First-principles data

| crystal | symmetry | case | method | remark | result |
|---|---|---|---|---|---|
| Cs2CuAuO4 | Amm2 | - | GGA-PBEsol | doubtful | ε∞ (isotropic average) 3.738; n∞ (orientational average) 1.933 |
| Mg3Zr2TiN6 | C2/m, No. 12 | - | BLYP | - | atomic volume 11.4 Å³ per atom |
| In2Al2P3As | R3m, No. 160 | ε_[0001] = +2%, uniaxial | mBEEF | - | atomic volume 23.8 Å³ per atom |
| TaSnSi2CGe3 | Cm, No. 8 | - | DFT-LDA | doubtful: it includes the strain energy of another functional's geometry | formation energy per atom 0.42 eV atom⁻¹ |
| AgRhGeS4 | Imma, No. 74 | - | r2SCAN meta-GGA | - | atomic volume 18.8 Å³ per atom |
| YMoN3 | Ama2 | - | r2SCAN meta-GGA | - | lowest zone-centre optic mode frequency (negative when imaginary) 78.91 1/cm; ε∞ (isotropic average) 7.572; n∞ (orientational average) 2.752 |
| Zr2S2SeTe | Cm, No. 8 | - | r2SCAN+D3(BJ) | - | density 4.940 g/cm3; average nearest-neighbor distance 2.641 Å; Zr–neighbour distance averaged over the 6 closest atoms 2.698 Å |
| Ba2Ga4Se3STe4 | Pm, No. 6 | - | GGA-PBEsol | - | bulk modulus B 27 GPa |
| Ba3PtAu2As3 | R32, No. 155 | - | PET-MAD-S 1.6 (machine-learned potential) | - | atomic volume 27.1 Å³ per atom |
| BaPd2Sb | R-3m | - | GGA-PBEsol | - | atomic volume 24.9 Å³ per atom |
| TiNb2Ir9 | P-3m1, No. 164 | - | MS1 | doubtful: it includes the strain energy of another functional's geometry | enthalpy of mixing ΔH_mix from the Pm-3m end members TiIr3 and NbIr3 -12.57 meV per atom |
| iron diboride | Pnma, No. 62 | pressurized to 5 GPa | r2SCAN meta-GGA | - | unit-cell parameter a 4.764 Å; unit cell dimension b 4.756 Å; c 3.693 Å; density 6.149 g/cm3; average nearest-neighbor distance 1.819 Å; shortest B–X distance (X in the first shell) 1.726 Å |
| Sr3CaS4 | P4/mmm, No. 123 | - | PBEsol+D3 | - | atomic volume 25.2 Å³ per atom |
| RbBrF2 | P6_3/mmc, No. 194 | shear strain of +2.25% between the [0001] and [1-100] directions | r2SCAN meta-GGA | - | average nearest-neighbor distance 2.189 Å; shortest Br–X distance (X in the first shell) 1.977 Å; longest Br bond length in the first coordination shell 1.977 Å |
| AuZn2Ge | P63/mmc | - | HSE06 hybrid DFT | doubtful: the cell is unstable against strain in DFT | elastic modulus C11 65.03 GPa; elastic modulus C12 133.6 GPa; elastic modulus C13 54.67 GPa; elastic modulus C33 138.7 GPa; elastic modulus C44 6.44 GPa |
| KRb3Sr4Bi4 | I4mm, No. 107 | +3.6% biaxial strain parallel to (001) | r2SCAN meta-GGA | without LO-TO splitting | top zone-centre optical mode 139 1/cm |
| SrLa2SnO6 | R3, No. 146 | - | HSEsol+SOC | - | atomic volume 15.3 Å³ per atom |
| Sr2CaS3 | P-3m1, No. 164 | - | DFT-LDA | doubtful: it includes the strain energy of another functional's geometry | formation energy per atom -2.30 eV atom⁻¹ |
| YTiNbIr2 | I-4m2 | - | MS-B86bl | - | density of states within about 0.2 eV of the Fermi energy 0.669 states/eV per atom |
| CuTiP2 | P4/nmm, No. 129 | - | MS2 | - | atomic volume 13.5 Å³ per atom |
| NiPdAu2Sb8 | I4/mmm | - | DFT-LDA | - | density of states within about 0.4 eV of the Fermi energy 0.419 states/eV per atom |
| Ca4O4Br3Cl | Cm, No. 8 | - | rVV10 | - | atomic volume 21.3 Å³ per atom |
| CsCaAs | P4/nmm | - | SevenNet-l3i5 (machine-learned potential) | - | lowest zone-centre optic mode frequency (negative when imaginary) 41.30 1/cm |
| BaCaPtO3 | C2/m, No. 12 | lattice fixed to that of BaSrPtO3 | HSE06 hybrid DFT | - | computed electronic band gap 2.27 eV |
| FrCdICl2 | P4/mmm | - | LAK | - | computed electronic band gap 1.56 eV |
| MgSnBr6 | R-3, No. 148 | +3% biaxial strain parallel to (0001) | HSE06 hybrid DFT | - | atomic volume 30.4 Å³ per atom |
| Ba3CaSn2Bi2 | Fmmm | - | GGA-PBEsol | - | isotropic aggregate VS 1.723 km/s; Debye temperature (elastic) 175.8 K |
| dihafnium selenide | P6_3/mmc, No. 194 | - | HSE06 hybrid DFT | - | density of states within about 0.2 eV of the Fermi energy 0.316 states/eV per atom |
| ZrPd2Al | Immm | - | GGA-PBEsol | - | atomic volume 16.3 Å³ per atom |
| YCu4Zn2 | I4/mmm, No. 139 | - | GGA-PBEsol | - | formation energy per atom -0.23 eV atom⁻¹ |
| BaCuAlSi2 | I-4m2, No. 119 | ε_[001] = +1.6%, uniaxial | N12-SX | - | computed electronic band gap 0.00 eV |
| 4H(a)-tantalum diselenide | - | -1% biaxial strain parallel to (0001) | DFT-LDA | - | density of states within about 0.4 eV of the Fermi energy 0.673 states/eV per atom |